Computed values

Task: estimate the HSE06 hybrid DFT result for a Si atom (bonded to 1 O at 1.62 Å, 1 F at 1.66 Å and 2 Si at 2.31 to 2.35 Å; bonded to the added F; 1.1 Å into the Si from the interface) at a regular Si-Si bond with added F (charge +1; 0.9 Å into the Si from the interface) in a stack of Si₄O₅N₂-on-silicon system with (001) substrate orientation (remark: one small model of the interface).
Answer: ground-state IAO charge of Si 1.07 e

Q: What does HSE06 hybrid DFT give for a Si atom (bonded to 1 H at 1.49 Å, 2 O at 1.63 Å and 1 Ge at 2.46 Å; bonded to the added H; 0.5 Å into the amorphous SiO2 from the Si0.75Ge0.25/SiO2 interface at the channel's upper face) at interstitial H (charge 0; spin moment 1 μB; 1.4 Å into the amorphous SiO2 from the Si0.75Ge0.25/SiO2 interface at the channel's upper face) in a stack of HfO₂ with an interfacial layer of SiO₂ on Si₀.₇₅Ge₀.₂₅(001) strained to match silicon (remark: one small model of the interface; the alloy is an ordered stand-in)?
A: The ground-state IAO charge of Si is 1.17 e.

Q: What does HSE06 hybrid DFT give for an added Si atom (bonded to 3 N at 1.88 to 1.93 Å; 0.6 Å into the GaN from the interface at the Ga face (0001) of GaN) at a Ga dangling bond (backed by three N) with Si in place of the Ga (charge 0; 0.6 Å into the GaN from the interface at the Ga face (0001) of GaN) in a stack of polar-oriented GaN with SiO₂ overlayers (remark: one small model of the interface)?
A: The ground-state IAO charge of Si is 0.72 e.

Task: estimate the HSE06 hybrid DFT result for an added Si atom (bonded to 3 N at 1.76 to 1.79 Å and 1 Si at 2.40 Å; 6.6 Å into the amorphous Si3N4 from the interface) at interstitial Si (charge 0; 6.6 Å into the amorphous Si3N4 from the interface) in a stack of SiO₂ over Si₃N₄ (remark: one small model of the interface; includes a wider rearrangement of the stack; a bond of the stack has broken).
Answer: ground-state IAO charge of Si 1.00 e